Calculated properties

We ran MACE-MPA-0 (machine-learned potential) on W2SnTe2S2Se2 [P1] (remark: doubtful: it includes the strain energy of another functional's geometry) and found that its mixing enthalpy with respect to Cm W2SnS4Se2 and Cm W2SnTe4Se2 is 13.67 meV per atom.